We ran DFT (PBE) on CuPb4Se4S4 (R3m) ((0001) in-plane biaxial strain of +2.4%) and found that its electronic DOS in a window of about ±0.4 eV centered on the Fermi energy is 0.581 states/eV per atom, its E_strained − E_unstrained is 5.337 meV/atom and its mean biaxial stress (tension positive) is 1.278 GPa.